Calculated properties

Task: estimate the HISS result for a (100) thin film of Zr2Co2Sn (around 11 Å in thickness, indices relative to the ordered structure's axes, outermost Co exchanged for Fe) (remark: doubtful).
Answer: work function φ 3.63 eV